{"compound": "beta-Si3N4", "space_group": "P63/m", "system": "Re substituting for Si, total spin moment of 1 μB in the -4 charge state and 2 μB in the -5 charge state, with a metastable structure in the -4 charge state", "method": "HSE06 hybrid DFT", "remark": "one charge is never the lowest (negative U); a lower electronic state was found; an unsure charge correction", "ΔQ (-4/-5) [amu^½ Å]": 1.59, "largest atomic displacement between the -4 and -5 charge states [Å]": 0.14}
{"compound": "aqueous conversion of [Cu(C2H7O7P2)(H2O)4]⁺ (octahedral, doublet, ligand bound by 1 alcohol OH and 1 phosphoryl O, protonated at coordinated alcohol O and phosphoryl O ×3) to [Cu(C2H7O7P2)(H2O)4]⁺ (square pyramidal, doublet, ligand bound by 1 phosphoryl O, protonated at alcohol O and phosphoryl O ×3)", "system": "ligand, in any protonation state: 1-hydroxyethane-1,1-diphosphonate", "method": "ωB97M-V/SMD//B3LYP-D4 with no outer waters", "remark": "not checked against measurements", "ΔG⦵ at 25 °C [kJ/mol]": 11.3}